DFT results

* reconstructed m-HfO2(001) (initially bare) with 0.9 per nm² of O→2 F substitutions, recoil ejection of HfF from the surface, HfF with its shared ligands kicked outward normal to the surface, its Hf bonded to 5 surface O atoms and its F atoms making 1 bonds to surface Hf, Hf 1.20 Å under the uppermost atom, 1.06 nm², 0 K: RPBE on r²SCAN geometries (remark: not checked against measurements) frozen-atom removal energy (to take neutral HfF far away with every atom frozen) 19.86 eV
* bromine-modified silicon (100) (starting surface: clean, p(2×2) asymmetric dimers, amount added: 6.8 atoms/nm²), recoil ejection of SiBr from the surface, SiBr group with 3 Si–Si bonds to the solid and its Si at 2.10 Å below the outermost atom, launched as a whole along the outward normal, 1.18 nm² surface cell, T = 0 K: HSE06 on r²SCAN geometries (remark: the same calculation in r2SCAN missed its lab check on differences between elements' cohesive energies) frozen-atom removal energy (to take neutral SiBr far away with every atom frozen) 6.19 eV